Computed values

formula & case & functional & remark & result \\
\hline
an Al vacancy near the interface of SiO2 on the polar faces of Al0.25Ga0.75N & 5.8 Å into the Al0.25Ga0.75N from interface 1, the metal face, (0001), of Al0.25Ga0.75N against SiO2, at a site bonded to 4 N & r2SCAN meta-GGA & one site in one model; a metastable level in HSE06; the defect moves or rebonds away from this site; not converged with the cell's size; an unsure charge correction; the same calculation in HSE06 missed its lab check & transition level above valence band of Al0.25Ga0.75N (+3/+2) 0.73 eV \\
N on O's site near the interface of Al2O3 on Al0.25Ga0.75N(0001) & 1.1 Å into the amorphous Al2O3 from interface 2, the N face, (000-1), of Al0.25Ga0.75N against Al2O3, at a site bonded to 3 Al & HISS & one site in one model; the same calculation in HSE06 missed its lab check & transition level above valence band of Al0.25Ga0.75N (+1/0) 1.22 eV; transition level above valence band of Al0.25Ga0.75N (0/-1) 2.60 eV \\